acetic acid vapor adsorbed on unpassivated Mo(110), molecularly adsorbed at 0.89 per nm²
functional: vdW-DF2
shortest interfacial C-Mo bond, adsorbate C to substrate Mo: 2.26 Å

CN* on tetragonal MoSi2(110) (Mo/Si termination)
functional: rev-vdW-DF2
nearest-neighbour C_ads–Mo_surf distance: 2.06 Å
nearest-neighbour C_ads–Si_surf distance: 2.14 Å
nearest-neighbour N_ads–Mo_surf distance: 2.17 Å
nearest-neighbour N_ads–Si_surf distance: 2.19 Å
internal C-N bond length of the adsorbate: 1.28 Å